Task: estimate the GGA-PBE result for YHg (Pm-3m) (in the unit cell of MgY).
Answer: ⟨d<sub>NN</sub>⟩ 3.292 Å and mean Hg-site bond distance (CN = 8) 3.292 Å

Task: estimate the rev-vdW-DF2 result for hexagonal GeSb2Te4 (R-3m) (on the lattice of SnSb2Te4).
Answer: ⟨d<sub>NN</sub>⟩ 3.037 Å and mean Ge-site bond distance (CN = 6) 3.034 Å

Q: What does GGA-PBEsol give for CuMnV2Se7 (C2) (on the lattice of CuMnV2S7)?
A: The ⟨d<sub>NN</sub>⟩ is 2.347 Å and the d<sub>avg</sub> (Se site to first-shell neighbours) is 2.430 Å.

Task: estimate the PBE+D3(BJ) result for chair graphane (CH) (under +3% shear between [11-20] and [1-100]).
Answer: ⟨d<sub>NN</sub>⟩ 1.109 Å, shortest bond length from C to its first coordination sphere 1.109 Å and maximum first-shell C–neighbour separation r<sub>max</sub> 1.109 Å

Task: estimate the r²SCAN result for Rb2Au2I5Cl (Cm) (-3% biaxial strain in the (100) plane, other dimensions held).
Answer: ⟨d<sub>NN</sub>⟩ 2.757 Å, shortest bond length from Cl to its first coordination sphere 2.352 Å and maximum first-shell Cl–neighbour separation r<sub>max</sub> 2.352 Å

Q: What does GGA-PBE give for Ni4GeSi3 (Pm) (+2.25% shear strain between [100] and [001])?
A: The ⟨d<sub>NN</sub>⟩ is 2.305 Å, the shortest bond length from Si to its first coordination sphere is 2.273 Å and the maximum first-shell Si–neighbour separation r<sub>max</sub> is 2.754 Å.

Task: estimate the GGA-PBEsol result for AlGa<sub>2</sub>N<sub>3</sub> (I-4m2) (under +3% shear between [100] and [001]).
Answer: ⟨d<sub>NN</sub>⟩ 1.913 Å, shortest bond length from N to its first coordination sphere 1.888 Å and maximum first-shell N–neighbour separation r<sub>max</sub> 1.960 Å

Task: estimate the GGA-PBEsol result for Ge3C5 (P-43m) (on the lattice of Si3C5).
Answer: ⟨d<sub>NN</sub>⟩ 1.703 Å and mean Ge-site bond distance (CN = 4) 1.901 Å

Task: estimate the GGA-PBEsol result for Ge<sub>5</sub>SiN<sub>8</sub> (I-4) ((001)-plane biaxial strain: +2.4%, cell clamped out of plane).
Answer: ⟨d<sub>NN</sub>⟩ 1.830 Å, shortest bond length from N to its first coordination sphere 1.778 Å and maximum first-shell N–neighbour separation r<sub>max</sub> 1.895 Å

Q: What does GGA-PBEsol give for Zn<sub>6</sub>MnV (P4/mmm) ((001)-plane biaxial strain: -2.4%, cell clamped out of plane)?
A: The ⟨d<sub>NN</sub>⟩ is 2.590 Å, the shortest bond length from Mn to its first coordination sphere is 2.586 Å and the maximum first-shell Mn–neighbour separation r<sub>max</sub> is 2.603 Å.

Q: What does GGA-PBE give for sodium indate (R-3m) ((0001)-plane biaxial strain: +2.4%, cell clamped out of plane)?
A: The ⟨d<sub>NN</sub>⟩ is 2.328 Å, the shortest bond length from O to its first coordination sphere is 2.264 Å and the maximum first-shell O–neighbour separation r<sub>max</sub> is 2.521 Å.

Q: What does GGA-PBEsol give for a two-dimensional (2D) nanosheet of tin monoxide (in-plane uniaxial ε = +2.4%, ⊥ shortest lattice translation)?
A: The ⟨d<sub>NN</sub>⟩ is 2.213 Å, the thickness between the outermost atoms is 2.352 Å, the shortest bond length from O to its first coordination sphere is 2.213 Å, the maximum first-shell O–neighbour separation r<sub>max</sub> is 2.238 Å and the resulting in-plane strain in the transverse direction is -2.545 %.